DFT results

When Rh2W (Pnma) is calculated with PET-OMAD-S (machine-learned potential), the compression modulus is 292 GPa.
We ran HSE on a N-on-P substitution in ordered Sc3PTe1.5S0.5 (P-1) (1-in-6 replacement) and found that its substitution energy is 0.73 eV.
We ran DD-RSH-CAM on a W-on-vanadium substitution in V2CaO6 (C2/c) (1-in-8 replacement) (remark: doubtful) and found that its theoretical maximum gap around the Fermi energy is 5.469 eV.
When LaLuO2Te (I4mm) is calculated with r2SCAN+rVV10, the theoretical VBM–CBM gap is 1.83 eV.
When Co4Rh3Ru5 (P3m1) is calculated with GGA-PBEsol, the density of states N(E) averaged over approximately EF ± 0.4 eV is 1.075 states/eV per atom, the spin polarisation near the Fermi level is -9.40 %, the modulus of rigidity (Hill average) is 147.6 GPa, the polycrystalline Young's modulus (Hill) is 377.9 GPa, the elastic stiffness constant C11 is 517.3 GPa and the elastic stiffness constant C12 is 183.8 GPa.
We ran vdW-DF3-opt1 on a neutral As antisite on the Bi site in BiSrAs (Cmcm) (supercell of 30 atoms) (remark: doubtful: the cells may differ in a second way, such as a distortion that only some of them made, so their differences needn't come from the stated change) and found that its density of states N(E) averaged over approximately EF ± 0.4 eV is 0.374 states/eV per atom.
We ran GGA-PBEsol on the InPd2Pu2 (101) surface (P4/mbm) (t_film = 6.9 Å) (remark: not the ground state) and found that its surface energy σ is 1.34 J/m2.
We ran PET-OMAD-S (machine-learned potential) on the (101) surface of WRh (P4/mmm) (6.7 Å film) and found that its surface energy σ is 2.67 J/m2.
When a (001) film of Au2Cu3Al2 (about 13 Å thick (on the ordered crystal's own axes)) is calculated with GGA-PBEsol, the theoretical VBM–CBM gap is 0.00 eV.
When an As-on-Se substitution in CdAg2SiS2Se2 (C2) (1-in-8 replacement) is calculated with r2SCAN+D3(BJ), the substitution energy is 1.57 eV.
We ran MACE-MPA-0 (machine-learned potential) on the Zn2Pt2Ba (100) surface (I4/mmm) (t_film = 10.8 Å) and found that its surface energy σ is 0.81 J/m2.
When Li16AuCu3 (I4/m) is calculated with HSE, the density of states N(E) averaged over approximately EF ± 0.4 eV is 0.327 states/eV per atom.
When a Te-on-S substitution (next to 4 Cd) in ordered Cd0.5Hg0.5S0.5Se0.5 (P3m1) (1-in-9 replacement) is calculated with HSE (remark: doubtful: it includes the strain energy of another functional's geometry), the substitution energy is 0.46 eV.
We ran MGGAC on a sheet of ordered MoS0.5SeTe0.5 (Cm) (1-layer slab) (remark: doubtful) and found that its ionization potential (IP) is 5.86 eV.
When a Co-on-Fe substitution in FeZr3N (Cmcm) (1-in-6 replacement) is calculated with GGA-PBEsol, the density of states N(E) averaged over approximately EF ± 0.4 eV is 0.775 states/eV per atom, the spin polarisation near the Fermi level is -0.35 % and the total magnetic moment per cell is 0.142 μ_B.
We ran HISS on a sheet of Pt2VS4Te2 (C2/m) (1-layer slab) and found that its theoretical VBM–CBM gap is 0.00 eV.
When a Bi-on-Se substitution in 1T-VSe2 (P-3m1) (1-in-18 replacement) is calculated with r2SCAN+D3(BJ) (remark: doubtful: the cells may differ in a second way, such as a distortion that only some of them made, so their differences needn't come from the stated change), the c-axis lattice parameter is 6.111 Å and the relative change in volume per atom is 2.556 %.
When a neutral Co-on-Fe antisite in Mg2FeCo3 (R-3m) (24-atom cell, from the pure elements) is calculated with r²SCAN, the formation energy is -0.15 eV.
When the MoW2Ta3 (110) surface (P4/mmm) (t_film = 9.1 Å) is calculated with SCAN+rVV10, the density of states N(E) averaged over approximately EF ± 0.2 eV is 0.840 states/eV per atom.
We ran HSE03 on a sheet of Sn3Ti2SSe9 (Cm) (2L) and found that its theoretical VBM–CBM gap is 0.00 eV.
When a neutral O interstitial in Sc2PBi (R-3m) (28-atom cell) is calculated with TASK, the density of states N(E) averaged over approximately EF ± 0.4 eV is 0.354 states/eV per atom.
We ran r2SCAN+SOC on AgPdF4 (P21/c) (remark: doubtful: a missing or small moment may come from starting with too little spin, or none) and found that its density of states N(E) averaged over approximately EF ± 0.4 eV is 0.351 states/eV per atom.
We ran GGA-PBEsol on a Ge-on-Si substitution (site 5 of 5) in ordered Sn0.125Si0.875C (Pmm2) (3.57% Ge doping) and found that its theoretical maximum gap around the Fermi energy is 0.912 eV and its theoretical E_LUMO − E_HOMO is 0.912 eV.
We ran HSE on the Ti3MgO6 (11-20) surface (R-3) (t_film = 7.7 Å) and found that its surface energy σ is 1.23 J/m2.
When a Fe-on-Ga substitution in ZnGaInO4 (R3m) (1-in-7 replacement) is calculated with r²SCAN, the substitution energy is 1.24 eV.
When Sn2Cu2La3 (Immm) is calculated with GGA-PBEsol (remark: without LO-TO splitting), the highest-frequency Γ mode without LO–TO splitting is 208 cm-1.
We ran rVV10 on a sheet of Ga2SeS (P2/m) (1 layer) (remark: doubtful) and found that its directional harmonic mean hole mass ⟨1/mh*⟩⁻¹ is 2.897 m₀.
When In substituting for Hg in HgGaAlS3Se (P1) (1 in 5) is calculated with HSE, the theoretical maximum gap around the Fermi energy is 2.293 eV and the theoretical E_LUMO − E_HOMO is 0.000 eV.
When WNb2Si6 (C222) is calculated with r²SCAN, the compression modulus is 200 GPa.
We ran HSE on V2FeS4 (C2/m) and found that its net magnetization is 0.45 μB/atom.
We ran DFT-LDA on the (11-20) surface of Cr2InCl6 (P-31m) (6.2 Å film) and found that its CBM depth below vacuum is 5.41 eV.
When Ir4LaGe6 (I-42m) is calculated with r²SCAN, the density of states N(E) averaged over approximately EF ± 0.4 eV is 0.292 states/eV per atom.